Calculated properties

r2SCAN run on cubic Y2O3 (Ia-3), biaxially strained by +1.2% in the (001) plane finished: electron effective mass = 0.54 m₀